{"compound": "F-terminated Si(100)-(2×1), one F per dimer atom", "system": "etch step (*Si)GeF3 + F(g) → *Si• + GeF4(g) (F• breaking the last Ge-Si back bond, from the Ge side; once the site has reacted with 2 F2; Ge in place of the reacting Si atom), 1.18 nm² surface cell", "method": "rev-vdW-DF2//r2SCAN+rVV10", "remark": "r2SCAN+rVV10 missed its lab check on barriers; its electronic state is in doubt; no saddle was found; semilocal DFT tends to lower or remove radicals' barriers", "max_(i<j) (Ej − Ei) along the reaction path, including desorption [eV]": 0.42}
{"compound": "α-cristobalite SiO2(101) surface with 4.9 single silanol groups/nm²", "system": "reaction O-SiI3* + H → O-SiI2* + HI (ligand's removal by a hydrogen atom; following O-H* + SiI4 → O-SiI3* + HI; the grafted Si is bonded to one O of the surface), 1.63 nm² supercell", "method": "HSE06-D3(BJ)//r2SCAN+rVV10", "remark": "not checked against measurements; no saddle was found", "effective activation barrier E_eff (maximum height of any state above any preceding state, desorption included) [eV]": 0.45}